First-principles data

Crystal; Symmetry; System; Theory; Remark; Defect formation energy [eV]
ZnB2CrO6; R-3; neutral Zn-on-Cr antisite, 40-atom cell, from the pure elements; r²SCAN; -; 4.42
monoclinic In5GaP4Sb2; Cm, No. 8; Sb_i^×, 36-atom cell, from the pure elements; r2SCAN+D4; doubtful: it includes the strain energy of another functional's geometry; 2.33